Relaxed structures from a DFT study of the reaction Zr(NMe2)4 → Zr(NMe2)3* + NMe2* (dissociative adsorption) on bare wurtzite ZnO(10-10)

They can include metastable forms and reference structures, such as a clean host or a free molecule. Learned potentials proposed many of the starting structures, and made any amorphous part.

A slab (C8H24N4O64Zn64Zr), relaxed in r2SCAN+rVV10 with the first 64 atoms held:
165
Lattice="12.9027 0 0 0 10.3924 0 0 0 27.5" pbc="T T F"
O 1.611 1.972 6
O 4.837 1.972 6
O 8.062 1.972 6
O 11.288 1.972 6
O 1.611 7.168 6
O 4.837 7.168 6
O 8.062 7.168 6
O 11.288 7.168 6
Zn 1.607 0.163 6.344
Zn 4.833 0.163 6.344
Zn 8.059 0.163 6.344
Zn 11.284 0.163 6.344
Zn 1.607 5.359 6.344
Zn 4.833 5.359 6.344
Zn 8.059 5.359 6.344
Zn 11.284 5.359 6.344
Zn 3.224 2.578 6.815
Zn 6.45 2.578 6.815
Zn 9.675 2.578 6.815
Zn 12.901 2.578 6.815
Zn 3.224 7.774 6.815
Zn 6.45 7.774 6.815
Zn 9.675 7.774 6.815
Zn 12.901 7.774 6.815
O 3.22 4.541 6.964
O 6.446 4.541 6.964
O 9.671 4.541 6.964
O 12.897 4.541 6.964
O 3.22 9.737 6.964
O 6.446 9.737 6.964
O 9.671 9.737 6.964
O 12.897 9.737 6.964
O 0.003 1.941 8.765
O 3.228 1.941 8.765
O 6.454 1.941 8.765
O 9.68 1.941 8.765
O 0.003 7.137 8.765
O 3.228 7.137 8.765
O 6.454 7.137 8.765
O 9.68 7.137 8.765
Zn -0.001 5.179 8.878
Zn 3.225 5.179 8.878
Zn 6.45 5.179 8.878
Zn 9.676 5.179 8.878
Zn -0.001 10.376 8.878
Zn 3.225 10.376 8.878
Zn 6.45 10.376 8.878
Zn 9.676 10.376 8.878
Zn 1.616 2.556 9.675
Zn 4.841 2.556 9.675
Zn 8.067 2.556 9.675
Zn 11.293 2.556 9.675
Zn 1.616 7.752 9.675
Zn 4.841 7.752 9.675
Zn 8.067 7.752 9.675
Zn 11.293 7.752 9.675
O 1.612 4.53 9.758
O 4.838 4.53 9.758
O 8.064 4.53 9.758
O 11.289 4.53 9.758
O 1.612 9.726 9.758
O 4.838 9.726 9.758
O 8.064 9.726 9.758
O 11.289 9.726 9.758
O 11.287 1.93 11.547
O 1.642 7.125 11.538
O 4.849 1.926 11.566
O 8.098 1.929 11.576
O 1.62 1.952 11.557
Zn 8.059 5.146 11.643
Zn 1.642 5.156 11.633
Zn 4.838 5.165 11.643
Zn 11.271 5.158 11.635
O 4.812 7.147 11.58
O 8.051 7.131 11.568
O 11.273 7.132 11.552
Zn 1.64 10.382 11.604
Zn 11.25 10.364 11.606
Zn 4.831 10.342 11.66
Zn 8.078 10.35 11.662
Zn 12.883 2.643 12.413
Zn 0.023 7.716 12.418
Zn 6.436 7.777 12.449
Zn 9.669 7.755 12.449
O 12.898 9.689 12.422
Zn 3.236 2.582 12.453
Zn 6.473 2.566 12.451
Zn 9.718 2.575 12.517
O 9.668 4.537 12.544
O 0.008 4.586 12.51
Zn 3.193 7.787 12.498
O 3.237 4.544 12.571
O 6.445 4.531 12.551
O 6.455 9.738 12.576
O 9.701 9.72 12.61
O 3.198 9.754 12.598
Zn 0.002 0.039 14.18
O 0.026 1.962 14.253
O 0.018 7.139 14.295
O 3.232 1.921 14.363
O 6.469 1.94 14.38
O 9.754 1.917 14.397
O 6.428 7.138 14.373
O 9.671 7.114 14.373
O 3.142 7.213 14.411
Zn 9.711 5.103 14.507
Zn 3.213 5.228 14.508
Zn 6.459 5.157 14.501
Zn 12.885 5.152 14.47
Zn 3.141 10.346 14.538
Zn 6.445 10.366 14.534
Zn 9.741 10.37 14.538
Zn 1.61 2.766 14.941
Zn 11.304 7.862 14.945
Zn 8.127 2.721 14.98
Zn 4.84 2.768 14.963
Zn 4.808 7.947 14.987
Zn 8.052 7.935 14.973
O 8.068 4.542 15.307
O 11.312 4.478 15.265
O 1.611 4.571 15.307
O 4.825 4.583 15.306
Zn 1.54 7.834 15.349
O 4.794 9.769 15.325
O 8.103 9.752 15.321
Zn 11.392 2.578 15.397
O 11.465 9.706 15.391
O 1.419 9.897 15.409
H 2.963 0.688 16.934
H 9.751 0.791 17.111
H 9.767 9.03 17.087
Zr 12.889 9.961 17.145
N 11.685 1.679 17.159
H 12.251 6.606 17.185
H 0.859 5.702 17.315
N 1.09 7.821 17.259
H 0.45 2.918 17.623
C 0.346 6.615 17.64
H 3.001 8.649 17.642
C 10.319 1.523 17.689
H 9.768 2.479 17.668
H 11.784 3.7 17.848
H 2.921 6.879 17.824
C 2.716 0.974 17.957
H 2.758 2.075 18.037
C 12.323 2.749 17.952
C 2.372 7.822 17.978
H 10.001 7.558 18.07
C 10.096 8.659 18.059
N 1.423 0.457 18.347
N 11.448 9.078 18.356
H 3.517 0.581 18.603
H 10.332 1.178 18.732
H 0.208 6.559 18.726
H 9.379 9.042 18.801
H 12.347 2.494 19.018
H 2.225 7.938 19.062
C 11.815 8.625 19.686
C 1.2 0.731 19.755
H 11.541 7.572 19.843
H 12.892 8.708 19.857
H 1.391 1.788 19.991
H 0.173 0.514 20.052
H 1.871 0.131 20.39
H 11.304 9.21 20.467

A slab (C8H24N4O64Zn64Zr), relaxed in r2SCAN+rVV10 with the first 64 atoms held:
165
Lattice="12.9027 0 0 0 10.3924 0 0 0 27.5" pbc="T T F"
O 1.611 1.972 6
O 4.837 1.972 6
O 8.062 1.972 6
O 11.288 1.972 6
O 1.611 7.168 6
O 4.837 7.168 6
O 8.062 7.168 6
O 11.288 7.168 6
Zn 1.607 0.163 6.344
Zn 4.833 0.163 6.344
Zn 8.059 0.163 6.344
Zn 11.284 0.163 6.344
Zn 1.607 5.359 6.344
Zn 4.833 5.359 6.344
Zn 8.059 5.359 6.344
Zn 11.284 5.359 6.344
Zn 3.224 2.578 6.815
Zn 6.45 2.578 6.815
Zn 9.675 2.578 6.815
Zn 12.901 2.578 6.815
Zn 3.224 7.774 6.815
Zn 6.45 7.774 6.815
Zn 9.675 7.774 6.815
Zn 12.901 7.774 6.815
O 3.22 4.541 6.964
O 6.446 4.541 6.964
O 9.671 4.541 6.964
O 12.897 4.541 6.964
O 3.22 9.737 6.964
O 6.446 9.737 6.964
O 9.671 9.737 6.964
O 12.897 9.737 6.964
O 0.003 1.941 8.765
O 3.228 1.941 8.765
O 6.454 1.941 8.765
O 9.68 1.941 8.765
O 0.003 7.137 8.765
O 3.228 7.137 8.765
O 6.454 7.137 8.765
O 9.68 7.137 8.765
Zn -0.001 5.179 8.878
Zn 3.225 5.179 8.878
Zn 6.45 5.179 8.878
Zn 9.676 5.179 8.878
Zn -0.001 10.376 8.878
Zn 3.225 10.376 8.878
Zn 6.45 10.376 8.878
Zn 9.676 10.376 8.878
Zn 1.616 2.556 9.675
Zn 4.841 2.556 9.675
Zn 8.067 2.556 9.675
Zn 11.293 2.556 9.675
Zn 1.616 7.752 9.675
Zn 4.841 7.752 9.675
Zn 8.067 7.752 9.675
Zn 11.293 7.752 9.675
O 1.612 4.53 9.758
O 4.838 4.53 9.758
O 8.064 4.53 9.758
O 11.289 4.53 9.758
O 1.612 9.726 9.758
O 4.838 9.726 9.758
O 8.064 9.726 9.758
O 11.289 9.726 9.758
O 11.285 1.929 11.546
O 1.647 7.124 11.537
O 11.271 7.131 11.55
O 4.854 1.923 11.563
O 8.1 1.929 11.577
O 1.619 1.951 11.556
Zn 8.059 5.142 11.644
Zn 1.642 5.155 11.634
Zn 4.838 5.166 11.643
Zn 11.27 5.156 11.635
O 4.809 7.148 11.58
O 8.044 7.128 11.564
Zn 1.647 10.38 11.606
Zn 11.246 10.363 11.606
Zn 4.829 10.339 11.665
Zn 8.076 10.349 11.664
Zn 3.24 2.579 12.443
Zn 12.88 2.639 12.41
Zn 0.025 7.721 12.403
Zn 9.662 7.758 12.435
O 12.898 9.692 12.415
Zn 6.476 2.566 12.451
Zn 9.72 2.57 12.523
O 9.669 4.533 12.546
O 0.007 4.581 12.509
Zn 3.193 7.792 12.503
Zn 6.432 7.775 12.451
O 3.237 4.542 12.571
O 6.445 4.531 12.553
O 6.455 9.736 12.581
O 9.699 9.721 12.616
O 3.199 9.758 12.613
Zn 0.008 0.043 14.175
O 3.231 1.923 14.35
O 0.028 1.968 14.256
O 0.014 7.133 14.277
O 6.476 1.938 14.379
O 9.764 1.918 14.405
O 6.423 7.139 14.376
O 9.661 7.108 14.352
O 3.145 7.213 14.415
Zn 9.713 5.099 14.507
Zn 3.219 5.232 14.508
Zn 6.459 5.157 14.504
Zn 12.878 5.152 14.467
Zn 6.447 10.365 14.54
Zn 3.132 10.351 14.572
Zn 9.742 10.369 14.554
Zn 1.613 2.796 14.912
Zn 11.299 7.871 14.893
Zn 8.133 2.719 14.983
Zn 4.842 2.763 14.952
Zn 8.051 7.938 14.967
Zn 4.806 7.957 14.99
O 8.069 4.541 15.31
O 11.312 4.48 15.28
O 1.609 4.594 15.309
O 4.826 4.575 15.307
Zn 1.529 7.814 15.344
O 8.103 9.749 15.333
O 4.795 9.777 15.342
Zn 11.403 2.581 15.416
O 11.474 9.701 15.381
O 1.405 9.868 15.402
H 2.07 1.662 16.753
H 10.357 7.822 17.001
H 9.795 0.625 17.072
H 12.313 6.498 17.127
N 11.661 1.653 17.174
Zr 12.877 9.936 17.156
N 1.08 7.806 17.257
H 9.665 2.349 17.514
C 10.274 1.434 17.628
H 0.913 5.711 17.575
H 2.975 8.672 17.641
H 3.393 0.97 17.686
H 0.306 3.023 17.673
C 0.33 6.631 17.705
C 2.373 1.381 17.771
H 2.941 6.89 17.754
C 12.232 2.702 18.04
C 2.375 7.813 17.955
C 10.338 8.154 18.047
H 11.591 3.593 18.062
H 9.351 8.614 18.212
N 1.447 0.422 18.319
N 11.402 9.082 18.326
H 2.425 2.308 18.362
H 10.237 1.17 18.692
H 10.394 7.245 18.663
H 0.044 6.722 18.763
H 2.244 7.874 19.044
H 12.357 2.347 19.073
C 1.776 0.149 19.702
C 11.387 9.455 19.728
H 2.836 10.27 19.809
H 12.047 10.306 19.919
H 10.379 9.761 20.044
H 1.19 9.708 20.094
H 1.597 1.024 20.346
H 11.698 8.629 20.387

A slab (C8H24N4O64Zn64Zr), relaxed in r2SCAN+rVV10 with the first 64 atoms held:
165
Lattice="12.9027 0 0 0 10.3924 0 0 0 27.5" pbc="T T F"
O 1.611 1.972 6
O 4.837 1.972 6
O 8.062 1.972 6
O 11.288 1.972 6
O 1.611 7.168 6
O 4.837 7.168 6
O 8.062 7.168 6
O 11.288 7.168 6
Zn 1.607 0.163 6.344
Zn 4.833 0.163 6.344
Zn 8.059 0.163 6.344
Zn 11.284 0.163 6.344
Zn 1.607 5.359 6.344
Zn 4.833 5.359 6.344
Zn 8.059 5.359 6.344
Zn 11.284 5.359 6.344
Zn 3.224 2.578 6.815
Zn 6.45 2.578 6.815
Zn 9.675 2.578 6.815
Zn 12.901 2.578 6.815
Zn 3.224 7.774 6.815
Zn 6.45 7.774 6.815
Zn 9.675 7.774 6.815
Zn 12.901 7.774 6.815
O 3.22 4.541 6.964
O 6.446 4.541 6.964
O 9.671 4.541 6.964
O 12.897 4.541 6.964
O 3.22 9.737 6.964
O 6.446 9.737 6.964
O 9.671 9.737 6.964
O 12.897 9.737 6.964
O 0.003 1.941 8.765
O 3.228 1.941 8.765
O 6.454 1.941 8.765
O 9.68 1.941 8.765
O 0.003 7.137 8.765
O 3.228 7.137 8.765
O 6.454 7.137 8.765
O 9.68 7.137 8.765
Zn -0.001 5.179 8.878
Zn 3.225 5.179 8.878
Zn 6.45 5.179 8.878
Zn 9.676 5.179 8.878
Zn -0.001 10.376 8.878
Zn 3.225 10.376 8.878
Zn 6.45 10.376 8.878
Zn 9.676 10.376 8.878
Zn 1.616 2.556 9.675
Zn 4.841 2.556 9.675
Zn 8.067 2.556 9.675
Zn 11.293 2.556 9.675
Zn 1.616 7.752 9.675
Zn 4.841 7.752 9.675
Zn 8.067 7.752 9.675
Zn 11.293 7.752 9.675
O 1.612 4.53 9.758
O 4.838 4.53 9.758
O 8.064 4.53 9.758
O 11.289 4.53 9.758
O 1.612 9.726 9.758
O 4.838 9.726 9.758
O 8.064 9.726 9.758
O 11.289 9.726 9.758
O 11.296 1.936 11.549
O 11.292 7.121 11.539
O 1.583 1.935 11.575
O 4.838 1.936 11.568
O 8.081 1.935 11.56
Zn 11.298 5.149 11.635
Zn 1.612 5.157 11.639
Zn 4.837 5.151 11.641
Zn 8.059 5.165 11.636
O 1.604 7.137 11.565
O 4.845 7.13 11.561
O 8.078 7.142 11.567
Zn 1.603 10.356 11.64
Zn 4.846 10.354 11.643
Zn 8.075 10.358 11.636
Zn 11.288 10.369 11.615
Zn 3.208 2.574 12.437
Zn 6.467 2.578 12.439
Zn 3.225 7.778 12.428
Zn 6.461 7.782 12.435
Zn 9.707 2.603 12.462
Zn 12.865 2.578 12.51
O 0.006 4.536 12.541
O 6.45 4.538 12.549
O 9.675 4.56 12.53
Zn 9.711 7.751 12.469
Zn 12.874 7.764 12.456
O 3.224 9.738 12.548
O 9.697 9.72 12.545
O 3.225 4.534 12.55
O 6.463 9.742 12.562
O 12.879 9.733 12.554
O 9.693 1.942 14.315
O 3.248 7.131 14.345
O 12.853 7.132 14.332
Zn 9.683 0.003 14.405
O 3.201 1.941 14.365
O 6.471 1.944 14.363
O 12.858 1.932 14.405
O 9.731 7.15 14.362
O 6.455 7.151 14.357
Zn 12.895 10.373 14.434
Zn 12.859 5.138 14.481
Zn 3.228 5.161 14.496
Zn 6.449 5.177 14.492
Zn 9.72 5.15 14.474
Zn 3.218 10.367 14.49
Zn 6.483 10.372 14.505
Zn 4.837 2.745 14.949
Zn 8.103 2.784 14.947
Zn 1.592 7.872 14.922
Zn 1.571 2.774 14.958
Zn 8.097 7.918 14.95
Zn 4.843 7.98 14.958
O 1.585 9.7 15.249
O 11.288 4.487 15.297
O 1.602 4.586 15.313
O 4.842 4.555 15.314
O 8.075 4.602 15.296
Zn 11.302 7.735 15.345
O 8.121 9.742 15.308
O 4.847 9.789 15.323
Zn 11.254 2.581 15.429
O 11.279 9.815 15.469
H 8.761 1.601 16.907
H 1.249 10.123 17.215
N 10.836 1.851 17.263
H 9.239 3.288 17.284
H 10.489 5.7 17.284
H 0.041 6.092 17.261
N 11.431 7.609 17.315
H 0.639 7.767 17.324
C 9.433 2.228 17.51
H 7.759 10.163 17.459
H 9.407 7.072 17.61
Zr 11.124 9.924 17.553
C 12.754 7.091 17.68
C 10.408 6.668 17.793
H 12.721 2.442 18.034
H 11.508 3.732 18.011
C 11.661 2.659 18.182
C 1.186 10.314 18.291
H 1.617 0.917 18.486
C 7.987 9.792 18.456
H 9.151 2.053 18.556
H 7.485 8.818 18.565
N 9.416 9.652 18.643
H 12.866 7.029 18.772
H 1.838 9.583 18.794
N 12.727 10.231 18.781
H 10.504 6.493 18.874
H 7.55 0.071 19.21
H 11.416 2.448 19.232
C 9.702 9.003 19.913
H 9.127 8.072 20.013
H 10.759 8.729 19.998
C 12.675 0.145 20.196
H 0.29 1.092 20.403
H 11.65 0.253 20.551
H 9.45 9.644 20.77
H 0.264 9.759 20.799

A slab (C8H24N4O64Zn64Zr), relaxed in r2SCAN+rVV10 with the first 64 atoms held:
165
Lattice="12.9027 0 0 0 10.3924 0 0 0 27.5" pbc="T T F"
O 1.611 1.972 6
O 4.837 1.972 6
O 8.062 1.972 6
O 11.288 1.972 6
O 1.611 7.168 6
O 4.837 7.168 6
O 8.062 7.168 6
O 11.288 7.168 6
Zn 1.607 0.163 6.344
Zn 4.833 0.163 6.344
Zn 8.059 0.163 6.344
Zn 11.284 0.163 6.344
Zn 1.607 5.359 6.344
Zn 4.833 5.359 6.344
Zn 8.059 5.359 6.344
Zn 11.284 5.359 6.344
Zn 3.224 2.578 6.815
Zn 6.45 2.578 6.815
Zn 9.676 2.578 6.815
Zn 12.901 2.578 6.815
Zn 3.224 7.774 6.815
Zn 6.45 7.774 6.815
Zn 9.676 7.774 6.815
Zn 12.901 7.774 6.815
O 3.22 4.541 6.964
O 6.446 4.541 6.964
O 9.672 4.541 6.964
O 12.897 4.541 6.964
O 3.22 9.737 6.964
O 6.446 9.737 6.964
O 9.672 9.737 6.964
O 12.897 9.737 6.964
O 0.003 1.941 8.765
O 3.228 1.941 8.765
O 6.454 1.941 8.765
O 9.68 1.941 8.765
O 0.003 7.137 8.765
O 3.228 7.137 8.765
O 6.454 7.137 8.765
O 9.68 7.137 8.765
Zn -0.001 5.179 8.878
Zn 3.225 5.179 8.878
Zn 6.45 5.179 8.878
Zn 9.676 5.179 8.878
Zn -0.001 10.376 8.878
Zn 3.225 10.376 8.878
Zn 6.45 10.376 8.878
Zn 9.676 10.376 8.878
Zn 1.616 2.556 9.675
Zn 4.841 2.556 9.675
Zn 8.067 2.556 9.675
Zn 11.293 2.556 9.675
Zn 1.616 7.752 9.675
Zn 4.841 7.752 9.675
Zn 8.067 7.752 9.675
Zn 11.293 7.752 9.675
O 1.612 4.53 9.758
O 4.838 4.53 9.758
O 8.064 4.53 9.758
O 11.289 4.53 9.758
O 1.612 9.726 9.758
O 4.838 9.726 9.758
O 8.064 9.726 9.758
O 11.289 9.726 9.758
O 1.639 7.119 11.534
O 11.27 7.124 11.543
O 4.824 1.936 11.567
O 8.097 1.932 11.574
O 11.314 1.947 11.563
O 1.598 1.954 11.565
Zn 1.627 5.148 11.634
Zn 8.057 5.148 11.644
Zn 11.273 5.149 11.634
Zn 4.835 5.166 11.643
O 8.054 7.136 11.571
O 4.802 7.15 11.587
Zn 1.65 10.389 11.594
Zn 11.262 10.385 11.593
Zn 4.834 10.354 11.651
Zn 8.091 10.353 11.659
Zn 6.457 2.559 12.438
Zn 0.018 7.693 12.412
Zn 6.43 7.79 12.432
Zn 9.679 7.755 12.446
O 0.001 9.674 12.406
Zn 0.003 2.636 12.515
Zn 3.199 2.613 12.474
Zn 9.724 2.588 12.495
O 6.445 4.525 12.546
O 12.9 4.58 12.519
Zn 3.177 7.759 12.523
O 9.667 4.55 12.556
O 3.231 4.575 12.57
O 3.206 9.731 12.572
O 6.464 9.749 12.564
O 9.724 9.723 12.608
Zn 0.014 0.056 14.126
O 3.229 1.953 14.335
O 0.006 7.125 14.285
O 6.458 1.941 14.374
O 9.73 1.923 14.369
O 12.901 1.963 14.361
O 6.42 7.135 14.352
O 9.701 7.144 14.38
Zn 3.216 0.005 14.461
Zn 9.727 5.13 14.513
Zn 12.9 5.108 14.477
Zn 3.148 5.187 14.527
Zn 6.448 5.157 14.489
O 3.076 7.207 14.465
Zn 6.466 10.365 14.525
Zn 9.758 10.38 14.517
Zn 8.108 2.745 14.946
Zn 4.826 2.793 14.939
Zn 8.046 7.926 14.935
Zn 4.779 7.909 14.956
Zn 11.33 7.925 14.952
O 1.583 4.49 15.318
O 11.307 4.495 15.317
O 4.811 4.608 15.304
O 8.071 4.563 15.297
Zn 1.47 7.91 15.344
O 4.818 9.733 15.293
O 8.127 9.737 15.3
Zn 1.631 2.586 15.35
Zn 11.32 2.599 15.417
O 1.485 9.96 15.358
O 11.535 9.76 15.461
H 3.18 0.139 16.876
H 9.839 0.058 16.898
Zr 0.16 0.036 17.023
H 11.593 7.283 16.98
H 3.877 1.738 17.106
H 9.168 1.675 17.124
H 12.858 6.062 17.14
N 11.306 1.599 17.187
N 1.741 1.697 17.196
N 0.664 8.085 17.184
C 9.983 0.997 17.428
C 3.055 1.072 17.421
C 12.557 7.064 17.473
H 1.069 3.661 17.686
H 12.195 3.376 17.953
H 2.217 6.892 18.026
H 2.56 8.628 17.96
C 1.692 2.872 18.099
C 1.77 7.891 18.133
C 11.408 2.673 18.197
H 10.474 3.249 18.228
H 2.695 3.305 18.185
H 9.832 0.809 18.497
H 3.225 0.868 18.485
H 12.325 7.011 18.544
H 11.298 9.364 18.544
H 1.34 2.618 19.103
N 0.192 10.352 19.076
H 11.594 2.262 19.198
H 1.435 7.999 19.172
C 11.891 9.637 19.434
H 1.927 0.719 19.971
H 12.107 8.695 19.959
H 11.227 10.235 20.075
C 0.99 0.238 20.24
H 1.233 9.71 20.795
H 0.461 0.901 20.943

A slab (C8H24N4O64Zn64Zr), relaxed in r2SCAN+rVV10 with the first 64 atoms held:
165
Lattice="12.9027 0 0 0 10.3924 0 0 0 27.5" pbc="T T F"
O 1.611 1.972 6
O 4.837 1.972 6
O 8.062 1.972 6
O 11.288 1.972 6
O 1.611 7.168 6
O 4.837 7.168 6
O 8.062 7.168 6
O 11.288 7.168 6
Zn 1.607 0.163 6.344
Zn 4.833 0.163 6.344
Zn 8.059 0.163 6.344
Zn 11.284 0.163 6.344
Zn 1.607 5.359 6.344
Zn 4.833 5.359 6.344
Zn 8.059 5.359 6.344
Zn 11.284 5.359 6.344
Zn 3.224 2.578 6.815
Zn 6.45 2.578 6.815
Zn 9.675 2.578 6.815
Zn 12.901 2.578 6.815
Zn 3.224 7.774 6.815
Zn 6.45 7.774 6.815
Zn 9.675 7.774 6.815
Zn 12.901 7.774 6.815
O 3.22 4.541 6.964
O 6.446 4.541 6.964
O 9.671 4.541 6.964
O 12.897 4.541 6.964
O 3.22 9.737 6.964
O 6.446 9.737 6.964
O 9.671 9.737 6.964
O 12.897 9.737 6.964
O 0.003 1.941 8.765
O 3.228 1.941 8.765
O 6.454 1.941 8.765
O 9.68 1.941 8.765
O 0.003 7.137 8.765
O 3.228 7.137 8.765
O 6.454 7.137 8.765
O 9.68 7.137 8.765
Zn -0.001 5.179 8.878
Zn 3.225 5.179 8.878
Zn 6.45 5.179 8.878
Zn 9.676 5.179 8.878
Zn -0.001 10.376 8.878
Zn 3.225 10.376 8.878
Zn 6.45 10.376 8.878
Zn 9.676 10.376 8.878
Zn 1.616 2.556 9.675
Zn 4.841 2.556 9.675
Zn 8.067 2.556 9.675
Zn 11.293 2.556 9.675
Zn 1.616 7.752 9.675
Zn 4.841 7.752 9.675
Zn 8.067 7.752 9.675
Zn 11.293 7.752 9.675
O 1.612 4.53 9.758
O 4.838 4.53 9.758
O 8.064 4.53 9.758
O 11.289 4.53 9.758
O 1.612 9.726 9.758
O 4.838 9.726 9.758
O 8.064 9.726 9.758
O 11.289 9.726 9.758
O 11.303 7.131 11.549
O 1.62 1.919 11.565
O 4.868 1.937 11.574
O 8.059 1.93 11.551
O 11.285 1.953 11.555
Zn 1.617 5.169 11.639
Zn 4.839 5.165 11.643
Zn 8.043 5.177 11.625
Zn 11.318 5.166 11.633
O 1.601 7.147 11.566
O 4.852 7.146 11.582
O 8.082 7.145 11.567
Zn 4.83 10.352 11.644
Zn 8.029 10.358 11.603
Zn 11.314 10.383 11.591
Zn 1.589 10.334 11.667
Zn 0.005 2.558 12.449
Zn 3.241 2.581 12.437
Zn 9.652 2.649 12.406
O 9.683 9.678 12.415
Zn 6.485 2.59 12.502
O 0.014 4.517 12.547
O 9.676 4.593 12.517
Zn 9.707 7.702 12.516
Zn 3.216 7.767 12.463
Zn 6.486 7.76 12.489
Zn 12.882 7.799 12.477
O 3.226 4.543 12.554
O 6.45 4.551 12.555
O 3.218 9.732 12.558
O 6.456 9.731 12.562
O 12.849 9.77 12.616
Zn 9.699 0.009 14.152
O 9.728 1.94 14.249
O 12.892 7.211 14.338
O 3.244 1.939 14.357
O 6.51 1.946 14.397
O 12.865 1.881 14.377
O 3.215 7.148 14.386
O 6.516 7.143 14.398
O 9.729 7.19 14.422
Zn 6.495 5.137 14.512
Zn 0.033 5.244 14.459
Zn 3.225 5.17 14.51
Zn 9.622 5.186 14.456
Zn 3.198 10.359 14.503
Zn 6.446 10.382 14.455
Zn 12.767 10.299 14.569
Zn 1.594 2.721 14.936
Zn 11.287 2.835 14.874
Zn 4.876 2.76 14.952
Zn 4.863 7.923 14.954
Zn 1.604 7.929 15.11
O 11.289 4.631 15.231
Zn 8.159 2.576 15.338
O 1.6 4.534 15.293
O 8.087 4.48 15.311
O 4.849 4.573 15.318
Zn 8.099 7.76 15.326
O 1.55 9.797 15.295
O 4.848 9.751 15.301
O 8.153 9.829 15.266
Zn 11.309 7.537 15.506
O 11.024 9.799 15.574
Zr 9.462 9.935 16.927
H 1.153 7.358 16.998
H 6.307 9.091 17.041
N 8.618 1.628 17.081
H 0.332 8.948 17.191
H 6.641 0.889 17.264
N 11.924 7.302 17.308
N 8.18 8.108 17.31
H 10.511 2.546 17.372
H 12.768 5.349 17.483
C 0.29 7.911 17.522
H 6.192 7.412 17.603
H 11.024 5.425 17.667
C 6.777 8.343 17.682
C 7.352 1.505 17.823
C 9.508 2.54 17.818
H 9.138 3.573 17.776
C 11.944 5.965 17.883
H 8.33 6.076 17.908
H 11.788 0.118 18.017
H 6.89 2.489 17.979
H 9.814 7.049 18.095
C 8.731 7.063 18.18
H 0.609 7.868 18.576
H 6.691 8.677 18.725
H 7.504 1.057 18.816
H 9.612 2.238 18.866
N 9.948 9.986 18.919
H 12.076 6.021 18.977
C 11.349 10.349 19.014
H 8.477 7.258 19.228
H 11.942 9.554 19.485
H 11.499 0.888 19.581
H 8.307 9.501 20.12
C 9.362 9.765 20.213
H 9.867 8.947 20.749
H 9.432 0.267 20.851
